Formula  Symmetry  System  Functional  Remark  Defect formation enthalpy ΔH_f [eV]
CrFeB4  P-6m2  neutral boron vacancy defect (VB) (site 1 of 2), 24 atoms per supercell, pure elements as reference  DFT (PBEsol)  -  2.76
CdMgTe2  P3m1  neutral tellurium vacancy defect (VTe) (next to 3 Cd and 1 Mg), 36 atoms per supercell, pure elements as reference  r2SCAN+D3(BJ)-ATM  doubtful: it includes the strain energy of another functional's geometry  3.08
GeC3  P-4m2  neutral F interstitial, 32-atom cell, C-rich  DFT (PBE)  doubtful  0.72
Bi3SbS6  -  neutral bismuth vacancy defect (VBi) (site 3 of 3) in a sheet, 30 atoms per supercell, pure elements as reference  r2SCAN+D4  doubtful: it includes the strain energy of another functional's geometry  2.71